compound, theory, valence offset (film less substrate) [eV], conduction offset (film less substrate) [eV], lab value
film of antifluorite sodium telluride (111) on hexagonal perovskite Ba5Ta4O15(0001), r2SCAN+rVV10 with HSE06 band edges, 3.04, 1.41, -
film of hexagonal aluminum nitride (10-10) on 2H-AgAlO2(11-20), r2SCAN+rVV10 with HSE06 band edges, -0.0403, 2.73, -
P-3m1 La2O2Se(01-11) on Pm-3m SrTiO3(100), r2SCAN+rVV10 with HSE06 band edges, 1.38, 1.30, -
film of cubic sodium chloride (100) on titanium dioxide (112) [I4_1/amd], r2SCAN+rVV10 with HSE06 band edges, 0.297, 3.39, -
film of cubic strontium selenide (100) on orthorhombic barium cerate (010), r2SCAN+rVV10 with HSE06 band edges, 1.66, 0.703, -
P42/mnm MgF2(110) on P63/mmc BN(0001), r2SCAN+rVV10 with HSE06 band edges, -4.90, -0.788, -
"film of tetragonal magnesium fluoride (100) on olivine-type beryllium aluminate (010), fit 2", r2SCAN+rVV10 with HSE06 band edges, -2.22, -0.994, -
film of cubic lithium sulfide (110) on cubic aluminum phosphide (110), r2SCAN+rVV10 with HSE06 band edges, -1.42, 0.640, -
film of rhombohedral AgScO2(0001) on monoclinic gallium oxide (100), r2SCAN+rVV10 with HSE06 band edges, 3.22, 2.57, -
"P-3m1 La2O2S(0001) on P-3m1 CaMg2N2(10-11), fit 3", r2SCAN+rVV10 with HSE06 band edges, -1.89, -1.12, -
"film of cubic silicon(100) on hexagonal silicon nitride (10-10), fit 2", r2SCAN+rVV10 with HSE06 band edges, 2.29, -2.39, the interface of Si with Si3N4: conduction band offset = 2 eV (Si3N4's edge is the higher); the interface of Si with Si3N4 (amorphous): valence band offset = 1.8 eV (in size)
film of orthorhombic zinc orthostannate (100) [spinel (110)] on tetragonal lanthanum oxytelluride (103), r2SCAN+rVV10 with HSE06 band edges, -2.67, -2.47, -
"film of cubic MgSe2(110) on cubic silicon(110), fit 3", r2SCAN+rVV10 with HSE06 band edges, -0.677, 0.872, -
film of cubic calcium sulfide (100) on hexagonal InGaO3(0001), r2SCAN+rVV10 with HSE06 band edges, 1.89, 1.98, -
film of perovskite yttrium scandate (110) on hexagonal gallium nitride (10-10), r2SCAN+rVV10 with HSE06 band edges, -1.20, 1.90, -
film of trigonal palladium thiophosphate (0001) on hexagonal boron nitride (0001), r2SCAN+rVV10 with HSE06 band edges, -0.330, -3.32, -